At the hybrid DFT (HSE06) level, BiZnLaO (P4/nmm, No. 129) shows an electronic permittivity of 11.4, a refractive index of 3.37, a birefringence of 0.637, a reflectance below the gap of 0.294 and an electronic polarisability of 16.5 Å³ per formula unit.
According to hybrid DFT (HSE06), RbSbBrF$_3$ (P$\bar{1}$, No. 2) has an electronic permittivity of 2.79, a refractive index of 1.67, a birefringence of 0.155, a reflectance below the gap of 0.063 and an electronic polarisability of 12.0 Å³ per formula unit.
According to DFT (r2SCAN), V$_2$SnBaO$_8$ (P$\bar{3}$, No. 147) has an electronic permittivity of 3.52, an ionic permittivity of 7.43, a refractive index of 1.88, a birefringence of 0.037, a reflectance below the gap of 0.093 and an electronic polarisability of 20.3 Å³ per formula unit.
According to DFT (r2SCAN), Y$_2$SiP$_4$O$_{15}$ (P2$_1$2$_1$2, No. 18) has an electronic permittivity of 2.51, an ionic permittivity of 3.56, a refractive index of 1.58, a birefringence of 0.026, a reflectance below the gap of 0.051 and an electronic polarisability of 25.0 Å³ per formula unit.
Experimentally, YOF (orthorhombic) has a refractive index of 1.76 (at 589 nm). According to DFT (r2SCAN), rhombohedral YOF (R$\bar{3}$m, No. 166) has an electronic permittivity of 3.24, an ionic permittivity of 9.04, a refractive index of 1.80, a birefringence of 0.064, a reflectance below the gap of 0.081 and an electronic polarisability of 4.01 Å³ per formula unit.
According to hybrid DFT (HSE06), V$_4$O$_7$F$_5$ (P1, No. 1) has an electronic permittivity of 4.03, a refractive index of 2.01, a birefringence of 0.234, a reflectance below the gap of 0.112 and an electronic polarisability of 23.7 Å³ per formula unit.
At the DFT (r2SCAN) level, Li4NH (I41/a) shows an electronic permittivity of 4.60, an ionic permittivity of 6.29, a refractive index of 2.14, a birefringence of 0.134, a reflectance below the gap of 0.132 and an electronic polarisability of 7.47 Å³ per formula unit.
At the DFT (r2SCAN) level, YSr$_2$SbO$_6$ (P2$_1$/c, No. 14) shows an electronic permittivity of 3.70, an ionic permittivity of 12.9, a refractive index of 1.92, a birefringence of 0.009, a reflectance below the gap of 0.100 and an electronic polarisability of 15.9 Å³ per formula unit.
At the hybrid DFT (HSE06) level, Ga$_2$CaS$_4$ (Fddd, No. 70) shows an electronic permittivity of 5.00, a refractive index of 2.24, a birefringence of 0.221, a reflectance below the gap of 0.146 and an electronic polarisability of 21.1 Å³ per formula unit.
According to hybrid DFT (HSE06), MoWSr$_2$O$_6$ (P2$_1$/c, No. 14) has an electronic permittivity of 6.46, a refractive index of 2.54, a birefringence of 0.161, a reflectance below the gap of 0.190 and an electronic polarisability of 20.0 Å³ per formula unit.
According to hybrid DFT (HSE06), MnTiS3 (R-3) has an electronic permittivity of 12.0, a refractive index of 3.46, a birefringence of 0.069, a reflectance below the gap of 0.304 and an electronic polarisability of 17.3 Å³ per formula unit.
According to DFT (r2SCAN), NbTiInO$_6$ (P$\bar{3}$1c, No. 163) (remark: has imaginary modes) has an electronic permittivity of 5.32, a refractive index of 2.31, a birefringence of 0.329, a reflectance below the gap of 0.156, an electronic polarisability of 14.7 Å³ per formula unit and a highest polar longitudinal frequency of 748 cm-1.
According to hybrid DFT (HSE06), SrBaAs$_2$ (P$\bar{6}$2m, No. 189) has an electronic permittivity of 7.29, a refractive index of 2.70, a birefringence of 0.630, a reflectance below the gap of 0.211 and an electronic polarisability of 21.5 Å³ per formula unit.
According to DFT (r2SCAN), ZrMg$_6$O$_8$ (Fm$\bar{3}$m, No. 225) has an electronic permittivity of 3.19, an ionic permittivity of 9.01, a refractive index of 1.79, a birefringence of 0.000, a reflectance below the gap of 0.080 and an electronic polarisability of 15.9 Å³ per formula unit.
At the DFT (r2SCAN) level, InGeSbO$_6$ (P4$_2$nm, No. 102) shows an electronic permittivity of 4.19, an ionic permittivity of 8.38, a refractive index of 2.05, a birefringence of 0.078, a reflectance below the gap of 0.118 and an electronic polarisability of 12.4 Å³ per formula unit.
At the DFT (r2SCAN) level, SrSeO$_3$ (Pnma, No. 62) shows an electronic permittivity of 3.24, an ionic permittivity of 7.81, a refractive index of 1.80, a birefringence of 0.066, a reflectance below the gap of 0.082 and an electronic polarisability of 7.82 Å³ per formula unit.
According to hybrid DFT (HSE06), Ti$_4$Y$_2$O$_{11}$ (C2/c, No. 15) has an electronic permittivity of 4.52, a refractive index of 2.13, a birefringence of 0.119, a reflectance below the gap of 0.130 and an electronic polarisability of 25.5 Å³ per formula unit.
When Al12CaO19 (P63/mmc) is measured, the refractive index is 1.7 (single crystal, approximate, 1-2% Nd). According to hybrid DFT (HSE06), Al$_{12}$CaO$_{19}$ (P6$_3$mc, No. 186) has an electronic permittivity of 3.04, a refractive index of 1.74, a birefringence of 0.006, a reflectance below the gap of 0.073 and an electronic polarisability of 28.3 Å³ per formula unit.
According to hybrid DFT (HSE06), BaCu$_4$VO$_{17}$P$_4$ (P42$_1$2, No. 90) has an electronic permittivity of 3.16, a refractive index of 1.78, a birefringence of 0.008, a reflectance below the gap of 0.079 and an electronic polarisability of 32.9 Å³ per formula unit.
According to hybrid DFT (HSE06), LiBaB9O15 (R3c) has an electronic permittivity of 2.35, a refractive index of 1.53, a birefringence of 0.017, a reflectance below the gap of 0.044 and an electronic polarisability of 22.1 Å³ per formula unit.
At the hybrid DFT (HSE06) level, Na3Co(CO3)2Cl (Fd-3) shows an electronic permittivity of 2.45, a refractive index of 1.56, a birefringence of 0.000, a reflectance below the gap of 0.048 and an electronic polarisability of 13.3 Å³ per formula unit.
According to hybrid DFT (HSE06), Ba2CuO2F2 (I4/mmm) has an electronic permittivity of 3.51, a refractive index of 1.87, a birefringence of 0.212, a reflectance below the gap of 0.092 and an electronic polarisability of 12.2 Å³ per formula unit.
According to hybrid DFT (HSE06), InCu$_2$BiSe$_4$ (I$\bar{4}$2m, No. 121) has an electronic permittivity of 9.02, a refractive index of 3.00, a birefringence of 0.005, a reflectance below the gap of 0.250 and an electronic polarisability of 35.9 Å³ per formula unit.
At the hybrid DFT (HSE06) level, AlAuHf (F$\bar{4}$3m, No. 216) shows an electronic permittivity of 17.1, a refractive index of 4.13, a birefringence of 0.000, a reflectance below the gap of 0.372 and an electronic polarisability of 12.3 Å³ per formula unit.
According to hybrid DFT (HSE06), MnCa$_2$O$_3$ (P$\bar{3}$m1, No. 164) has an electronic permittivity of 3.68, a refractive index of 1.92, a birefringence of 0.019, a reflectance below the gap of 0.099 and an electronic polarisability of 8.62 Å³ per formula unit.
At the hybrid DFT (HSE06) level, type-d CuKF$_3$ shows an electronic permittivity of 2.34, a refractive index of 1.53, a birefringence of 0.023, a reflectance below the gap of 0.044 and an electronic polarisability of 4.89 Å³ per formula unit.
According to DFT (r2SCAN), RuSi2 (Cmce) has an electronic permittivity of 17.9, an ionic permittivity of 16.5, a refractive index of 4.23, a birefringence of 0.132, a reflectance below the gap of 0.381 and an electronic polarisability of 8.47 Å³ per formula unit.
According to hybrid DFT (HSE06), Sr3Ga3SbSi2O14 (P321) has an electronic permittivity of 3.00, a refractive index of 1.73, a birefringence of 0.024, a reflectance below the gap of 0.072 and an electronic polarisability of 28.9 Å³ per formula unit.
At the DFT (r2SCAN) level, In$_2$F$_3$ (C2/m, No. 12) shows an electronic permittivity of 4.26, an ionic permittivity of 17.8, a refractive index of 2.06, a birefringence of 0.199, a reflectance below the gap of 0.121 and an electronic polarisability of 11.2 Å³ per formula unit.
According to r²SCAN and r²SCAN+rVV10, WMoSe4 (Cmm2) has an electronic permittivity of 12.0, an ionic permittivity of 0.22, a refractive index of 3.46, a birefringence of 1.408, a reflectance below the gap of 0.305 and an electronic polarisability of 23.7 Å³ per formula unit.
At the r²SCAN and HSE06 level, Ba5Os3O15Cl (P63cm) shows an electronic permittivity of 3.59, an ionic permittivity of 6.94, a refractive index of 1.89, a birefringence of 0.056, a reflectance below the gap of 0.096 and an electronic polarisability of 45.1 Å³ per formula unit.
According to hybrid DFT (HSE06), Hf$_2$As$_2$O$_{12}$S (Cc, No. 9) has an electronic permittivity of 2.66, a refractive index of 1.63, a birefringence of 0.024, a reflectance below the gap of 0.058 and an electronic polarisability of 23.5 Å³ per formula unit.